{"compound": "PdTe₄", "space_group": "Pmna", "method": "r²SCAN+rVV10", "plasma energy ħω_p [eV]": 3.00, "RMS Fermi velocity [×10⁵ m/s]": 5.14, "ρλ [×10⁻¹⁶ Ω m²]": 29.8, "minimum plasma frequency [eV]": 2.36, "maximum plasma frequency [eV]": 3.40, "ρ × λ (best axis) [×10⁻¹⁶ Ω m²]": 24.3}
{"compound": "PdAg3", "space_group": "Pm-3m", "method": "r²SCAN", "unscreened Drude plasma frequency ħω_p [eV]": 7.41, "quasi-static Q_LSPR (−ε_1/ε_2) at 633 nm": 0.88, "fraction of incident sunlight absorbed by an opaque specimen [%]": 30, "light transmittance τ_v of a 10 nm layer [%]": 39, "average interband contribution to Im(ε) in the 800–2500 nm range": 8.1}
{"compound": "Na3IO4", "space_group": "Pmn21", "method": "HSE", "computed smallest valence-to-conduction band separation at the same k-point [eV]": 3.23, "computed fundamental gap including spin–orbit effects [eV]": 3.21, "computed minimum direct band gap with spin-orbit coupling [eV]": 3.21}
{"compound": "CuMgSnS₄", "space_group": "Imma", "method": "r²SCAN", "mean Bader charge on copper atoms [e]": 0.70, "mean Bader charge on magnesium atoms [e]": 1.69, "mean Bader charge on tin atoms [e]": 1.66, "mean Bader charge on sulfur atoms [e]": -1.01}
{"compound": "HgRh2S4", "space_group": "Fd-3m", "method": "r²SCAN", "n(Hg 5d) per atom summed over filled states": 9.9, "mercury 5d band centre (filled states only, valence band top at zero) [eV]": -6.84, "n(Rh 4d) per atom summed over filled states": 7.8, "rhodium 4d band centre (filled states only, valence band top at zero) [eV]": -2.49, "n(S 3p) per atom summed over filled states": 4.5, "sulfur 3p band centre (filled states only, valence band top at zero) [eV]": -3.51}
{"compound": "BaCuScSeS₂", "space_group": "Cmcm", "method": "r²SCAN", "principal EFG component V_zz at the Se site [×10²¹ V/m²]": -4.54, "selenium electric field gradient (EFG) asymmetry parameter": 0.38, "principal EFG component V_zz at the S site [×10²¹ V/m²]": 3.03, "sulfur electric field gradient (EFG) asymmetry parameter": 0.57, "magnitude of e²qQ/h at the S site [MHz]": 5.08, "maximum sulfur nuclear quadrupole resonance (NQR) frequency [MHz]": 2.67}
{"compound": "Rb3CaMg2F9", "space_group": "P-3m1", "method": "r²SCAN", "mean Bader charge on rubidium atoms [e]": 0.89, "mean Bader charge on calcium atoms [e]": 1.66, "mean Bader charge on magnesium atoms [e]": 1.80, "mean Bader charge on fluorine atoms [e]": -0.88}
{"compound": "CuAu-type NiPt", "method": "r²SCAN", "partial DOS of Ni 3d states at E_F per eV and Ni atom": 1.30, "partial DOS of Pt 5d states at E_F per eV and Pt atom": 0.51}